## Ca7Mg2N6 [C2/m]
r2SCAN results
effective mass of electrons: 0.33 mₑ